Computed values

compound, space group, case, theory, density of states within about 0.2 eV of the Fermi level [states/eV per atom]
TiCuGeSi, P4/nmm, "(100) surface, 9.0 Å film", PBEsol, 0.640